| Compound | Symmetry | Theory | Density of states within about 0.2 eV of the Fermi energy [states/eV per atom] |
|---|---|---|---|
| SrSn5 | Immm | DFT (LDA) | 0.479 |